Computed values

Calculations on interstitial C in TiB2 in P6/mmm (another low site, C next to 2 B and 3 Ti, 1.61 Å from the nearest ideal B site) with PBEsol on rescaled r²SCAN geometries (remark: not checked against measurements) yield a relative energy (above r2SCAN's most stable site, which has C next to 2 B, host B displaced off the lattice sites; without zero-point energy) of -0.09 eV. With r²SCAN on r²SCAN+rVV10 geometries, we obtain for a freestanding nanosheet of polar Pmn2_1-phase HfO₂ with (011) faces and 5 cation layers (indexed on a 3.4 × 5.1 × 3.8 Å cell, at -1.5% biaxial strain, bare, faces named by its polarization as cut) (remark: not checked against measurements; the film left that phase as it relaxed, and what it became depends on the search) an excess energy per surface area (mean of both faces, relative to the equally strained crystal) of 0.872 J/m², an energy relative to the bulk monoclinic (P21/c) phase without strain of 378.8 meV per cation and a vacuum level at the polarization's positive face minus that at its negative face of 0.00 eV. Calculations on Pca2₁ ZrO₂ with 6.25% Nd on cation sites, compensated by vacancies on 1.56% of O sites (one Zr₃₀Nd₂O₆₃ quasi-random supercell as a single-domain (001) film, equibiaxial strain of 0%, Voigt axes set with 1 on the long axis and 3 on the polarization vector counted from the fluorite structure) with PBEsol (remark: not checked against measurements) yield a piezoelectric constant d33,f of a clamped film (along its normal) of -4.69 pm/V. Calculations on the reaction Co(iPr-amd)2(g) + 8 O3(g) → Co(s) + 12 CO2(g) + 4 HCN(g) + 15 H2(g) (iPr-amd: N,N'-diisopropylacetamidinate) with RPBE//rev-vdW-DF2 (remark: this method missed its lab check, putting depositions too far uphill) yield an electronic reaction energy of -49.91 eV, a reaction free energy with each gas at 1 bar (200 °C) of -66.78 eV, a reaction free energy with each gas at 1 bar (300 °C) of -69.67 eV and a reaction free energy with each gas at 1 bar (400 °C) of -72.59 eV. With r2SCAN, we obtain for F_i at the Si-terminated core of the 90° Shockley partial of a basal-plane dislocation in SiC in P6₃mc (4H polytype, Burgers vector 1/3⟨1-100⟩, line along ⟨11-20⟩, glide plane (0001), core structure: glide set, with the double-period reconstruction, one defect per 12.3 Å of line) a distance from F to its nearest atom (at the core, charge +1) of 1.62 Å, a Löwdin charge of F (at the core, charge +1) of -0.40 e, a distance of its best site from the core's centre (charge +1) of 1.4 Å and an excess Voronoi volume of its best site in the clean core (charge +1) of 3.5 %. Calculations on the point defect Agᵢ in orthorhombic Ta₃N₅ with DD-RSH-CAM (remark: a lower state may be missing; a charge may not be stable; a further charge may be stable; this method missed its lab check) yield a highest stable charge of 3 e. With HSE06, we obtain for Al on Ge's site next to a vacancy of O in α-quartz GeO2 in P3121 (charge 0, spin 1/2, about C1 symmetry, nucleus: O with 2 Ge at 1.74 to 1.78 Å, 1.78 Å from the atom with the most spin) an isotropic ¹⁷O hyperfine coupling a of -28.6 MHz, an axial ¹⁷O hyperfine coupling b (A∥ = a + 2b) of -22.1 MHz, a net spin on the atom (in its Voronoi cell) of 0.123 electrons, a net s spin on the atom (in its PAW sphere) of 0.004 electrons and a net p spin on the atom (in its PAW sphere) of 0.107 electrons. With r²SCAN+rVV10, we obtain for a surface Ti atom (bonded to 5 N, and to Ga of the adsorbate; level with the adsorbate-free surface's top heavy atom) beside the adsorbed product of the step GaMe3 → GaMe2* + Me* on bare (100) face of TiN (surface coverage 0.86 nm⁻²) (remark: the program warned about the relaxation's electronic state; the product may have lower forms) a shortest bond length Ti-N of 2.04 Å, a longest bond length Ti-N of 2.23 Å and a bond length Ti-Ga (to the adsorbate) of 2.60 Å. Calculations on a C atom (in C5H5Ni; bonded to H and 2 C; one of 3 alike) of the adsorbed product of the step N-H* + NiCp2 → N-Ni(C5H5)* + CpH on β-Si3N4(0001) with 6.0 NH2 and 6.0 NH per nm² (coverage 0.67 per nm²) with r²SCAN ΔSCF on r²SCAN+rVV10 geometries (remark: its lab check passed, but had no case like this; the product may have lower forms) yield a core-level C 1s binding energy (from the vacuum level of the adsorbate-free surface, calibrated to one measured line) of 287.09 eV. Calculations on the point defect Asᵢ in galena (PbS) (growth conditions chosen to minimise the dopant's formation energy, As chemical potential 0 eV referenced to the element) with r²SCAN+rVV10 with HSE06 band edges (remark: a lower state may be missing; the guest may have taken a host atom's site; not checked against measurements) yield a formation energy with Fermi level at valence band top (charge +3) of 1.83 eV. Calculations on an O atom (bonded to 1 In, 1 Ga and 1 Zn at 1.80 to 2.12 Å) in a-InGaZnO₄ obtained at a quenching rate of 3 K ps⁻¹ (pristine, quenched model 6) with r2SCAN (remark: such values missed their lab check; a learned potential made the glass) yield a quadrupole coupling C_Q of ¹⁷O of 4.72 MHz and a field-gradient asymmetry η of 0.60. With r²SCAN+rVV10 with HSE06 band edges, we obtain for the point defect Clᵢ in Al₄Sb₃As in P-43m (alloy with an ordered atomic arrangement) (remark: a lower state may be missing; spin-orbit coupling matters here, and is left out) a transition level above valence band (+1/-1) of 0.56 eV and a transition level below conduction band (+1/-1) of 0.87 eV.